Computed values

Formula & Symmetry & Method & Remark & Result \\
\hline
Gd2Au2Sn & P4/mbm, tetragonal & DFT (r2SCAN) & metallic, and in good metals electrons carry most of the heat & K/μ 2.55; longitudinal acoustic velocity 3.41 km/s; shear sound velocity 1.73 km/s; average sound velocity 1.94 km/s; Debye temperature TD 200 K; minimum phonon thermal conductivity 0.46 W/m·K \\
Rh2CuZn & Cm & DFT (r2SCAN) & - & mean imaginary dielectric constant ε₂ due to interband transitions at wavelengths of 800 to 2500 nm 52 \\
FeCo2Zn & P4/mmm, tetragonal & DFT (r2SCAN) & - & ΔHf -0.08 eV/atom \\
VS2 & R-3m & r²SCAN + spin-orbit coupling & - & local orbital moment on V for spin quantisation along the c axis -0.014 Bohr magnetons; V orbital moment for magnetization along the a axis -0.018 Bohr magnetons \\